tetragonal AlBN$_{2}$ (P$\bar{4}$m2) by DFT-r2SCAN (remark: doubtful: it includes the strain energy of another functional's geometry) → energy of mixing from BN and AlN in the F-43m structure 352.3 meV/atom